{"compound": "amorphous Al2O3 with 7.2 OH per nm², carrying the product of MoCl5 → MoCl4* + Cl* (with one of the surface's O pulled off it and onto the Mo in the product's settled form, so that the unit has no bond to the surface)", "system": "H2 adsorbed, surface cell area 1.11 nm²", "method": "r2SCAN+rVV10", "remark": "not checked against measurements; one patch of a glass that a learned potential made; the precursor's own reaction is doubtful; the slab has a lower form", "molecular ΔE_ads (negative for binding) [eV]": -0.06}
{"compound": "clean ruthenium (0001) surface", "system": "bis(cyclopentadienyl)dimethylhafnium adsorbed, surface cell area 1.01 nm²", "method": "RPBE//r2SCAN+rVV10", "remark": "not checked against measurements", "molecular ΔE_ads (negative for binding) [eV]": 0.33}
{"compound": "amorphous Si₃N₄ with 4.3×10¹⁴ cm⁻² NH₂ and 4.3×10¹⁴ cm⁻² NH", "system": "hydridodimethylaluminium adsorbed, surface cell area 1.16 nm²", "method": "optB88-vdW//r2SCAN+rVV10", "remark": "not checked against measurements; one patch of a glass that a learned potential made; the slab has a lower form", "molecular ΔE_ads (negative for binding) [eV]": -1.84}
{"compound": "clean tungsten (110) surface", "system": "bis(ethylcyclopentadienyl)ruthenium adsorbed on a full inhibitor layer of aniline (bound by aniline → C6H6N* + ½ H2; 2.0 per nm²), less one molecule per cell,, surface cell area 1.48 nm²", "method": "optB88-vdW//r2SCAN+rVV10", "remark": "not checked against measurements", "molecular ΔE_ads (negative for binding) [eV]": -2.88}
{"compound": "amorphous SiO2 with 4.1 OH per nm²", "system": "MoO2Cl2 adsorbed on a full inhibitor layer of aniline (bound by aniline + OH* → C6H6N* + H2O; 3.4 per nm²), 1.45 nm² cell", "method": "ωB97M-V//r2SCAN+rVV10", "remark": "not checked against measurements; one patch of a glass that a learned potential made; the slab has a lower form", "molecular ΔE_ads (negative for binding) [eV]": -0.63}
{"compound": "pristine TiN(100)", "system": "Hf(NO3)4 adsorbed, surface cell area 1.16 nm²", "method": "r2SCAN+rVV10", "remark": "not checked against measurements; a lower, reacted state exists; the adsorbed molecule has a nearly broken bond", "molecular ΔE_ads (negative for binding) [eV]": -5.56}
{"compound": "amorphous Ta₂O₅ with 4.7 OH/nm²", "system": "HfCl4 adsorbed on a full inhibitor layer of butanethiol (bound by BuSH + OH* → C4H9S* + H2O; 3.1 per nm²), less one molecule per cell,, surface cell area 1.27 nm²", "method": "r2SCAN+rVV10", "remark": "not checked against measurements; includes a rearrangement of the surface; one patch of a glass that a learned potential made; the slab has a lower form", "molecular ΔE_ads (negative for binding) [eV]": -1.81}
{"compound": "amorphous HfO₂ with 6.7 OH/nm²", "system": "MoCl5 adsorbed on a full inhibitor layer of aniline (bound by aniline + OH* → C6H6N* + H2O; 4.2 per nm²), surface cell area 1.19 nm²", "method": "optB88-vdW//r2SCAN+rVV10", "remark": "not checked against measurements; one patch of a glass that a learned potential made; the adsorbed precursor is ionized, so this holds only at about one per cell", "molecular ΔE_ads (negative for binding) [eV]": -0.99}
{"compound": "bare Mo(110)", "system": "MoOCl4 adsorbed on a full inhibitor layer of bis(dimethylamino)dimethylsilane (bound by SiMe2(NMe2)2 → SiC6H17N2* + ½ H2; 2.0 per nm²), 1.54 nm² cell", "method": "r2SCAN+rVV10", "remark": "not checked against measurements; the adsorbed precursor is ionized, so this holds only at about one per cell", "molecular ΔE_ads (negative for binding) [eV]": -3.01}
{"compound": "hydroxylated monoclinic ZrO₂ (1̄11) surface with a bridging OH density of 4.5 nm⁻²", "system": "tetrakis(dimethylamido)zirconium adsorbed on a full inhibitor layer of bis(dimethylamino)dimethylsilane (bound by SiMe2(NMe2)2 + H* → SiC4H12N* + C2H7N; 2.3 per nm²), less one molecule per cell,, surface cell area 1.33 nm²", "method": "optB88-vdW//r2SCAN+rVV10", "remark": "not checked against measurements", "molecular ΔE_ads (negative for binding) [eV]": -2.06}
{"compound": "Cl-terminated Si(100)-(2×1), one Cl per surface dimer atom", "system": "(dimethylamino)trimethylsilane adsorbed, surface cell area 1.18 nm²", "method": "HSE06-D3(BJ)//r2SCAN+rVV10", "remark": "not checked against measurements", "molecular ΔE_ads (negative for binding) [eV]": -0.49}
{"compound": "clean copper (111) surface", "system": "pivalic acid adsorbed, surface cell area 0.88 nm²", "method": "r2SCAN+rVV10", "molecular ΔE_ads (negative for binding) [eV]": -0.83}